Within GGA-PBEsol, Cu3Au-type Ni$_{3}$Mn ((111) in-plane biaxial strain of +1%, no out-of-plane cell relaxation) is found to have a D(E$_{F}$) of 1.033 states/eV per atom, a mean Fermi speed of 2.389 10⁵ m/s, a DOS spin polarization near E$_{F}$ of 2.74 %, a max. atomic spin moment m$_{s}$ of 3.111 μB, an energy difference ΔE with respect to the unstrained lattice of 3.149 meV/atom and an average in-plane stress (σ$_{xx}$ + σ$_{yy}$)/2 (tensile > 0) of 4.770 GPa. As measured, unstrained Ni3Mn (Pm-3m) has an ordered moment of 3.18 μB (powder, for Mn, ordered, W = 0.905, neutron diffraction).
Within PBE+SOC, cubic NiSi in Pm$\bar{3}$m, no. 221 (lattice fixed to that of NiGa) is found to have a N(E) within ~0.2 eV of E$_{F}$ of 0.411 states/eV per atom and a max. atomic spin moment m$_{s}$ of 0.000 μB.
Within rev-vdW-DF2, VReS2Te2 in P-6m2, hexagonal is found to have a crystallographic density D$_{x}$ of 7.224 g cm⁻³, an average nearest-neighbour interatomic distance of 2.546 Å, a lattice parameter a of 3.392 Å, a c-axis length of 12.84 Å and an average of the 6 shortest interatomic distances from the V site of 2.668 Å.
Within r2SCAN meta-GGA, rhombohedral Pt$_{2}$La$_{3}$ in R$\bar{3}$, no. 148 (lattice fixed to that of La$_{3}$Rh$_{2}$) is found to have an average nearest-neighbour interatomic distance of 2.964 Å and an average of the 9 shortest interatomic distances from the Pt site of 3.095 Å.
Within rev-vdW-DF2, TaWTe4 in P-6m2 is found to have a N(E) within ~0.2 eV of E$_{F}$ of 0.554 states/eV per atom.
Within GGA-PBE, InGaAl4As6 in P3m1 is found to have an electron band mass of 0.08 m₀.
Within GGA-PBEsol, hexagonal InCuCo in P6$_{3}$/mmc, no. 194 is found to have an atomic volume of 13.9 Å^3/atom.
Mo2Co in I4/mcm (on the lattice of Ta2Co) was studied in SCAN, where its N(E) within ~0.2 eV of E$_{F}$ equals 1.050 states/eV per atom.
Within GGA-PBEsol, orthorhombic Ni$_{4}$PtCoFe$_{2}$ in Pmmm, no. 47 is found to have a lattice parameter a of 3.559 Å, a b of 3.594 Å, a c-axis length of 7.039 Å, a crystallographic density D$_{x}$ of 11.07 g cm⁻³, an average nearest-neighbour interatomic distance of 2.465 Å and a shortest Pt nearest-neighbour distance of 2.529 Å.
monoclinic Al$_{5}$GaP$_{6}$ in Cm, no. 8 was studied in rSCAN (remark: doubtful: it includes the strain energy of another functional's geometry), where its E$_{form}$ equals -0.72 eV atom⁻¹.
orthorhombic MoHf$_{3}$N$_{4}$ in Cmmm, no. 65 was studied in GGA-PBEsol (remark: without LO-TO splitting), where its top zone-centre optical mode equals 562 cm^-1.
Within r2SCAN+rVV10, cubic Hg$_{3}$Tl in Pm$\bar{3}$m, no. 221 (lattice fixed to that of MgHg$_{3}$) is found to have a calculated band-gap energy of 0.00 eV.
A two-dimensional crystal of In$_{6}$Se$_{5}$S (uniaxial ε = +1% along the shortest lattice translation) was studied in r2SCAN+D3(BJ), where its energy difference ΔE with respect to the unstrained lattice equals 0.583 meV/atom and its uniaxial membrane stress (negative in compression) equals 0.536 N/m.
Cu3Au-type PtNi$_{3}$ was studied in GGA-PBEsol, where its crystallographic density D$_{x}$ equals 13.22 g cm⁻³, its average nearest-neighbour interatomic distance equals 2.545 Å, its lattice parameter a equals 3.599 Å and its average of the 12 shortest interatomic distances from the Pt site equals 2.545 Å. Experiment gives it a = 3.65 Å (L1_2).
Within MACE-MPA-0 (machine-learned potential), cubic BiNiSc in F$\bar{4}$3m, no. 216 (lattice fixed to that of YNiBi) is found to have a compression modulus of 57 GPa.
Within GGA-PBEsol, PbZnSeTe in P3m1 is found to have a crystallographic density D$_{x}$ of 6.312 g cm⁻³, an average nearest-neighbour interatomic distance of 2.661 Å, a lattice parameter a of 4.108 Å, a c-axis length of 8.623 Å and an average of the 4 shortest interatomic distances from the Zn site of 2.531 Å.